Computed values

Crystal; Symmetry; Method; Calculated energy band gap [eV]
tetragonal NiFeTeO₆; P4₂nm, no. 102; r2SCAN+U; 0.3
Ni5Si; C2/m; r2SCAN; 0.0